Within B2GP-PLYP-D3(BJ)//ωB97X-D3(BJ), the gas-phase dissociation Et2O → OEt + C2H5 (parent molecule: diethyl ether) (remark: not checked against measurements; a structure keeps a stray imaginary mode) is found to have a bond strength (BDE, 0 K) of 3.50 eV.

Within B2GP-PLYP-D3(BJ)//ωB97X-D3(BJ), O atom loss from gaseous SOCl2 to form SCl2 (remark: not checked against measurements) is found to have a bond strength (BDE, 0 K) of 4.32 eV.